formula	space group	system	functional	remark	result
aluminum nitride (AlN)	-	(Sc_Al–Zr_Al) defect complex, net charge +1 e	r²SCAN	-	Bader effective charge of an individual Al atom at a distance of 6.1 Å from the defect center 2.40 e
hydrogenated a-SiCN containing 21 atom % H (Si46N32C26H28 supercell)	-	reaction Si-H + HBr → Si-Br + H2 of one molecule with one Si-H bond, at one 1.49 Å bond picked for a low transition state, with the attacked Si bonded to H at 1.49, N at 1.81, C at 1.94 and C at 2.13 Å, and the leaving H to 1 Si	r2SCAN+rVV10	this method missed its lab check on reaction energies; the glass is a bond-switching model; this glass's gap and easiest reactions may be those of defects	free energy change of the reaction at 25 °C with the by-product evolved as gas and every gaseous species at 1 bar -0.76 eV; free energy change of the reaction at 400 °C with the by-product evolved as gas and every gaseous species at 1 bar -0.67 eV; free energy change of the reaction at 900 °C with the by-product evolved as gas and every gaseous species at 1 bar -0.58 eV
a Ge dangling bond (backed by three Ge) with added Cl near the interface of HfO2 on Ge(001)	-	0.4 Å into the Ge from interface 1, the upper (001) face of Ge against HfO2	HSE06	one site in one model; one charge is only metastable; a lower structure may be missing; the passivant also bonds to other atoms; this method missed its lab check	Fermi energy relative to the Ge VBM at which charge states +2 and 0 are equally stable -0.49 eV
a Si dangling bond (backed by three N) near the interface of Si3N4 on GaN(1-100)	-	5.0 Å into the amorphous Si3N4 from interface 2	r²SCAN	one site in one model; the same calculation in HSE06 missed its lab check	effective correlation energy U for defect charge q = 0 0.10 eV
dissociation of adsorbed RuCl2 into adsorbed RuCl and Cl on the Al/Ru-terminated RuAl(110) surface	-	-	rev-vdW-DF2	this method puts whole depositions too far uphill	energy of reaction with all species adsorbed separately -0.27 eV
Ba-substituted Pbca ZrO2 (antipolar orthorhombic), Ba/(all cations) = 6.25%, compensating O vacancy site fraction = 3.12%	-	+2% biaxial strain relative to the polar phase's (001) plane, lowest-energy orientation for this phase, one Zr30Ba2O62 SQS cell	LDA	not checked against measurements	shortest cell edge in the pseudocubic setting 4.921 Å; intermediate edge length of the pseudocubic cell 5.112 Å; max(apc, bpc, cpc) 5.359 Å
polar orthorhombic (Pca21) ZrO2 with uncompensated vacancies on 3.12% of the O sites	-	(001) film at -2% biaxial strain, Zr32O62 cell, uniform polarization reversal with oxygen crossing the cation planes, through Pbcm	HSE06 on r2SCAN+rVV10 geometries	-	calculated energy gap (at the transition state) 2.5 eV
clean Al(111)	-	band of the Mo-Cl stretch of Cl bonded to Mo (mixed with the Al-Cl stretch of Cl bonded to Al and Mo; one mode per cell) at the reacting site after the step MoO2Cl2 → MoO2Cl* + Cl*, slab model with a cell area of 1.1 nm²	PBEsol	the product may have lower forms	average length of the bonds undergoing the stretching vibration 2.305 Å
α-AlF3(01-12) plus one AlF3 unit	-	reaction Al(CH3CN)* + 3 F* → AlF3(CH3CN)(g) at the added Al atom (originally bonded to 5 F), in-plane supercell area: 1.92 nm2	RPBE//r2SCAN+rVV10	not checked against measurements; a state may be metastable	desorption energy of the volatile etch product 1.10 eV
silicon (Si)	-	(Bi_Si–N_i) defect complex, charge +1, spin 1/2, about Cs symmetry, nucleus: Bi with 4 Si at 2.64 to 2.77 Å, part of the defect, 3.38 Å from the atom with the most spin	DD-PBE0 on HSE06 geometries	sensitive to the k-mesh; the isotropic part lacks core polarization	²⁰⁹Bi isotropic hyperfine coupling constant A_iso 3327 MHz; b for ²⁰⁹Bi (A∥ = a + 2b) 51.8 MHz
protolytic cleavage of a ligand from ZrCl4 by CH3C(O)OH yielding Zr(CH3C(O)O)Cl3 and HCl in the gas phase	-	-	r2SCAN-D4//ωB97X-D3(BJ)	the same calculation in ωB97M-V missed its lab check on activation energies	enthalpy of activation at 298 K (singlet pathway, from separated reactants) -7.9 kJ mol⁻¹
Cu2Al3	P-3m1	free-standing 0.43 nm thick (10-10) film, 4 atomic layers, both faces Al-terminated	PBEsol on rescaled r2SCAN geometries	-	density of states at the Fermi level 0.390 states/(eV atom)
short-circuited TiN(111)/Hf0.5Zr0.5O2(001)/TiN(111) capacitor with a polar Pca2_1 film and Ti-terminated electrodes	-	8 cation planes thick, ordered alloy, rock-salt TiN strained to fit the film, abrupt single-domain model, polarization counted from cubic fluorite, with La in place of all the outermost cations and 1/2 O removed for each outermost cation at its top interface, polarized toward the top interface, at the interface that the polarization points toward	r2SCAN+rVV10	not checked against measurements; the film reconstructed here	surface density of contacts between the film's O and the electrode's Ti 11.4 per nm²; shortest O(film)–Ti(electrode) distance 2.04 Å; mean interfacial bond length between film O and electrode Ti 2.14 Å; surface density of contacts between the film's La and the electrode's Ti 30.3 per nm²; shortest La(film)–Ti(electrode) distance 3.15 Å; mean interfacial bond length between film La and electrode Ti 3.70 Å
gaseous VCl3(NEt2)	-	name: trichloro(diethylamido)vanadium	binary-encounter-Bethe (BEB) theory on G0W0 levels//ωB97X-D3(BJ)	not checked against measurements	total ionization cross section at an incident electron energy of 10 eV 0.0588 Å²; total ionization cross section at an incident electron energy of 12 eV 0.560 Å²; total ionization cross section at an incident electron energy of 15 eV 3.65 Å²; total ionization cross section at an incident electron energy of 20 eV 9.95 Å²; total ionization cross section at an incident electron energy of 30 eV 18.8 Å²; total ionization cross section at an incident electron energy of 50 eV 26.0 Å²
cadmium telluride (CdTe)	-	Pb_Cd center, charge 0, atom: Cd with 4 Te at 2.83 to 2.84 Å, 4.7 Å from the defect	r²SCAN	-	ground-state Bader charge of Cd 0.59 e; defect-induced change in the Bader charge on cadmium -0.01 e
RuTi	Pm-3m, no. 221	Be impurity, rich limits from the elemental reference phases or the onset of spontaneous vacancy formation, neglecting secondary compound phases	r²SCAN	this method missed its lab check; may not be converged with the cell's size; this route is in doubt	equilibrium Ea for Ti-vacancy-assisted diffusion from the ground-state site, Ru-rich 5.18 eV; equilibrium activation energy Q for diffusion via Ti vacancies in the Ti-rich limit, measured from its lowest-energy site 8.05 eV
alpha-quartz silica	P3_221, no. 154	(N_O–Zr_Si) defect complex, charge +2, spin 1/2, about C1 symmetry, nucleus: O with 2 Si at 1.58 to 1.64 Å, 2.75 Å from the atom with the most spin	r2SCAN on HSE06 geometries	in a test radical the isotropic part was over 25% off the all-electron value	¹⁷O A_iso -5.71 MHz; ¹⁷O anisotropic HFCC A_aniso (A∥ = A_iso + 2A_aniso) -4.90 MHz
diamond (carbon)	-	B_i center, N↑ − N↓ equivalent to 1 μB at q = 0 and 0 μB at q = -1	DD-r2SCAN	the same atoms are lower as another defect; may be a broken-symmetry spin state; it has rearranged away from the named sites; such values missed their lab check	E(q = 0, Req of q = -1) − E(q = 0, Req of q = 0) 0.37 eV; dimensionless Huang–Rhys coupling constant S for the defect relaxing in charge state 0 from its charge -1 geometry 7.2; effective mode energy in charge state 0, one-dimensional 0/-1 configuration coordinate 52 meV; E(q = -1, Req of q = 0) − E(q = -1, Req of q = -1) 0.47 eV; dimensionless Huang–Rhys coupling constant S for the defect relaxing in charge state -1 from its charge 0 geometry 7.0; effective mode energy in charge state -1, one-dimensional 0/-1 configuration coordinate 68 meV
the reaction Ni(CH2CHCH2)2* → Ni(CH2CHCH2)* + CH2CHCH2* on Ni/Si-terminated NiSi(111) precovered with 2.6 H per nm²	-	1.16 nm² cell	harmonic transition-state theory on RPBE//rev-vdW-DF2	the layer rearranges into a higher form than its reference, and a lower one may exist; may be too fast, as any rise to the separated fragments isn't counted	log10 of the forward rate constant in s⁻¹ at 200 °C 6.8; log10 of the forward rate constant in s⁻¹ at 300 °C 7.8; log10 of the forward rate constant in s⁻¹ at 400 °C 8.5; log10(reaction probability per collision from the gas) at 300 °C, site blocking by the layer ignored -5.3
Ge dangling bond bonded to two Si atoms and one Ge atom near the interface between SiO2 and fully relaxed Si0.25Ge0.75(001)	-	1.4 Å into the Si0.25Ge0.75 from interface 1, total charge 0, reaction: Ge-H → bare Ge + H in a nearby bond	r²SCAN	one path at one site in one model; more than one step, with one saddle converged; the same calculation in HSE06 missed its lab check	forward activation energy 2.15 eV; reverse barrier 0.62 eV
fluorinated α-Al2O3(0001) with 15.3 F/nm²	-	ligand transfer F* + CH3COCl → Cl* + CH3COF, which hands Cl to a top Al atom (originally bonded to 3 O and 3 F), in-plane supercell area: 1.37 nm2	RPBE//r2SCAN+rVV10	r2SCAN+rVV10 missed its lab check on barriers; a higher saddle may lie on the way; a surface atom is also pulled from its site; the product has a lower form; the products lie above the transition state; the saddle covers only part of the step	overall barrier including desorption (largest rise from any state to a later one) 2.04 eV
clean, distorted cubic TaN(100) surface	-	C atom (bonded to H, 2 C and Co; one of 4 alike) of intact adsorbed CoCp2, areal coverage of 0.65 per square nanometer	r2SCAN ΔSCF on r2SCAN+rVV10 geometries	its lab check passed, but had no case like this; the thin slab distorts; the surface is metastable, as it has a lower form; partly dissociated, with a bond stretched by over 18%; the slab is probably too thin, so it may be 0.4 eV off	C 1s BE (vs. EF, one-point calibration to experiment) 284.23 eV
clean (001) surface of monoclinic ZrO2	-	ordered monolayer of the alcohol C12H26O (R-OH → RO* + H*, R = dodecyl, H* on a surface anion), 2-molecule cell, 2.48 molecules/nm²	optB88-vdW on rev-vdW-DF2 geometries	not checked against measurements; the surface may rebuild to a lower form; includes a rearrangement of the surface	average reaction energy per adsorbate (uncoated surface and gas as reference, negative = favourable) -3.27 eV
Mg monomer on monolayer MoSe2	-	-	rev-vdW-DF2	the same calculation in r2SCAN+rVV10 missed its lab check on barriers	Ed (hopping, easiest direction) 0.053 eV